{"compound": "Cr2 Nb2 Ti1 V2", "space_group": "C2/m", "method": "MACE-MPA-0 (machine-learned potential)", "formation energy [eV/atom]": 0.0}
{"compound": "Cd2 Mg1 S3", "space_group": "P-3m1", "method": "PBEsol", "formation energy [eV/atom]": -0.9}
{"compound": "Ag1 Cu1 Sb1", "space_group": "I4/mmm", "method": "r²SCAN", "formation energy [eV/atom]": 0.1}
{"compound": "Cu5 Pt7", "space_group": "Pmm2", "method": "MACE-MPA-0 (machine-learned potential)", "formation energy [eV/atom]": -0.1}
{"compound": "Cd1 Hg1 S3 Se1 Zn2", "space_group": "P1", "method": "SCAN+rVV10", "remark": "doubtful: it includes the strain energy of another functional's geometry", "formation energy [eV/atom]": -0.7}
{"compound": "Ag1 Pb1 S4 Sn1 Y1", "space_group": "P2/m", "method": "TPSS", "remark": "doubtful: it includes the strain energy of another functional's geometry", "formation energy [eV/atom]": -0.9}
{"compound": "Al1 Ge4 In3 O14", "space_group": "R-3m", "method": "MACE-MPA-0 (machine-learned potential)", "formation energy [eV/atom]": -1.8}
{"compound": "C7 Hf5 Zr2", "space_group": "I4/mmm", "method": "BEEF-vdW", "formation energy [eV/atom]": -1.0}
{"compound": "Co2 Ga3 Ni1", "space_group": "P4/mmm", "method": "r²SCAN", "formation energy [eV/atom]": -0.2}
{"compound": "Al2 C2 Mo1 Nb3", "space_group": "P3m1", "method": "r2SCAN+SOC", "remark": "doubtful: it includes the strain energy of another functional's geometry", "formation energy [eV/atom]": -0.5}
{"compound": "Fe6 Ta7", "space_group": "R-3m", "method": "MACE-MPA-0 (machine-learned potential)", "formation energy [eV/atom]": -0.2}
{"compound": "Hf2Ru", "space_group": "P4/mmm", "method": "optPBE-vdW", "remark": "doubtful: it includes the strain energy of another functional's geometry", "formation energy [eV/atom]": -0.5}
{"compound": "Al3 Ga2 Mg3 Pd1", "space_group": "P-62m", "method": "rev-vdW-DF2", "remark": "doubtful: it includes the strain energy of another functional's geometry", "formation energy [eV/atom]": -0.3}
{"compound": "Br2 Cl6 Mo1 W1", "space_group": "Imm2", "method": "r2SCAN+rVV10", "formation energy [eV/atom]": -1.1}
{"compound": "Ge1 V1 Zr1", "space_group": "I4/mmm", "method": "PET-MAD-S 1.6 (machine-learned potential)", "formation energy [eV/atom]": -0.7}
{"compound": "Ba3 Hg1 Mg3 N3 Sr3 Zn2", "space_group": "Pmmm", "method": "PET-OMat-S (machine-learned potential)", "formation energy [eV/atom]": -0.3}